r2SCAN run on defect complex of Al_In and H near the interface of amorphous Al₂O₃ on amorphous In₃GaZn₂O₈, depth in a-Al₂O₃ = 0.1 Å, relative to interface 1 (remark: one site in one model; one charge is only metastable; the glass itself may hold the carrier; includes a wider rearrangement of the stack; the same calculation in HSE06 missed its lab check) finished: +2/+1 CTL referenced to the VBM of amorphous In₃GaZn₂O₈ = -0.45 eV
HSE06 run on C substituting for O near the a-HfO₂/a-In₃GaZn₂O₈ interface, depth in a-In₃GaZn₂O₈ = 2.5 Å, relative to interface 1 (remark: one site in one model; one charge is only metastable; the glass itself may hold the carrier; includes a wider rearrangement of the stack; its depth differs with its charge; this method missed its lab check) finished: +6/+4 CTL referenced to the VBM of amorphous In₃GaZn₂O₈ = 2.56 eV, +4/+2 CTL referenced to the VBM of amorphous In₃GaZn₂O₈ = 2.61 eV, +2/-2 CTL referenced to the VBM of amorphous In₃GaZn₂O₈ = 2.94 eV